formula & symmetry & system & method & mean distance to the nearest neighbour [Å] & distance between the film's outermost nuclei [Å] & shortest distance between two atoms [Å] \\
\hline
CuAs2 & Pnnm & (100) surface, 7.1 Å film & GGA-PBE & 2.398 & 6.604 & 2.328 \\
MnP-type PtSi(100) slab & - & 5.6 Å thick layer & GGA-PBEsol & 2.366 & 4.512 & 2.351 \\
K$_{3}$P(0001) slab & P6$_{3}$/mmc & 15.2 Å thick layer & GGA-PBE & 3.351 & 13.64 & 3.313 \\
Ti$_{2}$CN(110) slab & P4/mmm & 6.4 Å thick layer & GGA-PBE & 2.094 & 4.423 & 2.025 \\